{"compound": "RuI₂Br", "space_group": "Amm2", "method": "r2SCAN+rVV10", "minimum ruthenium–bromine bond distance d_min [Å]": 2.50, "minimum ruthenium–iodine bond distance d_min [Å]": 2.64}
{"compound": "ScCoCuGa", "space_group": "F-43m", "method": "r2SCAN", "net spin moment [μ_B/atom]": 0.0}